First-principles data

r²SCAN gives CsCuS (Cmcm, orthorhombic) (remark: doubtful) a hole mass (harmonic mean over directions) of 0.600 m_e.